Q: What does r²SCAN give for a substitutional iridium impurity at the hafnium site in baddeleyite-type HfO2 (net spin 0 μB at charge -1 and 1 μB at charge -2) (remark: a lower electronic state was found; one charge is never the lowest (negative U); one vibration describes it poorly; from an extrapolated curve; such values missed their lab check)?
A: The Huang Rhys factor (charge -2, from the geometry of charge -1) is 89.

Q: What does r2SCAN+rVV10 give for (3-aminopropyl)triethoxysilane adsorbed on TiN(111), with a full layer of NH in the places of the next N (coverage 0.68 per nm², intact) (remark: an idealized termination)?
A: The deformation energy of the surface is 0.05 eV, the deformation energy of the adsorbate is 0.01 eV, the interaction energy of the deformed adsorbate and surface is -1.00 eV and the nonlocal dispersion term of the adsorption energy is -0.70 eV.

Q: What does r2SCAN+rVV10 give for HfF4 adsorbed on hydroxylated α-cristobalite SiO2(101) with 4.9 single Si–OH groups per nm² (coverage 0.61 per nm², intact)?
A: The deformation energy of the surface is 0.45 eV, the deformation energy of the adsorbate is 0.71 eV, the interaction energy of the deformed adsorbate and surface is -2.85 eV, the nonlocal dispersion term of the adsorption energy is -0.24 eV, the zero-point energy change on adsorption is 0.03 eV and the highest harmonic wavenumber of the adsorbate is 698 cm-1.

Task: estimate the r2SCAN ΔSCF on r2SCAN+rVV10 geometries result for a Zn atom (in C2H5Zn; bonded to C, and to 3 Mo of the surface) of the adsorbed product of the step ZnEt2 → ZnEt* + Et* on pristine Mo(110) (coverage 0.89 per nm²) (remark: its lab check passed, but had no case like this; its calibration, in a metal, may not carry over; the product may have lower forms).
Answer: core-level Zn 2p3/2 binding energy (from the Fermi level, calibrated to one measured line) 1020.95 eV

Q: What does r2SCAN+rVV10 give for La-doped wurtzite AlN with La on 16.7% of cation sites, confined to alternate (0001) planes (stress-free, Al40La8N48 cell, uniform polarization reversal through the layered hexagonal structure) (remark: not checked against measurements)?
A: The switching barrier is 317.1 meV per formula unit, the energy of the reversed state relative to the start, with the dopants left in place is 0.0 meV per formula unit and the spontaneous polarization (half the charge switched along c) is 122.2 μC/cm².

Task: estimate the transition-state theory on r2SCAN+rVV10 result for (1-ethyl-1,4-cyclohexadiene)(ethylbenzene)ruthenium adsorbed on amorphous Si3N4 with 4.3 NH2 and 4.3 NH per nm² (1.16 nm² cell) (remark: not checked against measurements; crowded by its periodic images; one patch of a glass that a learned potential made; the slab has a lower form).
Answer: Arrhenius activation energy of molecular desorption (250 °C) 0.90 eV, log10 of the prefactor of molecular desorption in s⁻¹ (250 °C) 18.2, log10 of the rate constant of molecular desorption in s⁻¹ (150 °C) 7.4, log10 of the rate constant of molecular desorption in s⁻¹ (250 °C) 9.5, log10 of the rate constant of molecular desorption in s⁻¹ (350 °C) 10.8 and log10 of the rate constant of molecular desorption in s⁻¹ (450 °C) 11.8

Q: What does r²SCAN give for tetragonal Li2AgSn2 (I41/amd) (r2SCAN structure)?
A: The ballistic conductance per area (across the (001) plane) is 0.264 ×10¹⁵ S/m², the ballistic conductance per area (across the (100) plane) is 0.371 ×10¹⁵ S/m², the ballistic conductance per area (across the (110) plane) is 0.353 ×10¹⁵ S/m², the ballistic conductance per area (across the (101) plane) is 0.371 ×10¹⁵ S/m² and the ballistic conductance per area (across the (111) plane) is 0.352 ×10¹⁵ S/m².

Task: estimate the HSE06 ΔSCF on r2SCAN geometries result for a carbon antisite on the silicon site neighboring a substitutional fluorine impurity at the carbon site in 4H-SiC (4H polytype, charge +3, on the Si site with 4 C at 1.88 to 1.89 Å and the C site with 4 Si at 1.88 to 1.90 Å, atom: F with 3 Si at 1.93 to 2.30 Å, part of the defect) (remark: such values missed their lab check, which had only other elements).
Answer: core-level F 1s binding-energy shift (relative to F on C's site at charge +1) 0.91 eV

Task: estimate the RPBE//rev-vdW-DF2 result for a (102)-oriented surface of orthorhombic Ni2Si (Pnma) (outer planes as cut: Ni2/Ni/Ni/Si at depths of 0.0/0.5/0.9/1.1 Å, axes: 5.0 × 3.7 × 7.0 Å) (remark: not checked against measurements).
Answer: work function 4.53 eV
In the lab, Ni2Si (Pnma) shows a work function of 4.9 eV.

Q: What does r2SCAN + one-dimensional multiphonon theory with HSE06 coupling give for a substitutional cadmium impurity at the gallium site neighboring a vacant nitrogen site in wurtzite GaN (P63mc) (net spin 1 μB at charge +1 and 0 μB at charge 0) (remark: one charge is never the lowest (negative U); other routes probably dominate; such values missed their lab check badly, and real capture can be far faster)?
A: The direct multiphonon capture cross-section at 300 K (electron capture at charge +1) is 6.8e-21 cm².

Task: estimate the RPBE//r2SCAN+rVV10 result for the hydroxylated bixbyite In2O3(111) surface bearing 3.4 bridging OH/nm², after 3.4 OH/nm² were substituted by Cl (1.78 nm² cell).
Answer: shift of the vacuum level from the unmodified surface (against the potential deep in the slab) 1.66 eV

Q: What does HSE give for a substitutional yttrium impurity at the zinc site in zinc-blende ZnSe (F-43m)?
A: The distance from the Y atom to its nearest neighbour, Se (charge +1) is 2.66 Å and the displacement of the Y atom from the lattice site (charge +1) is 0.11 Å.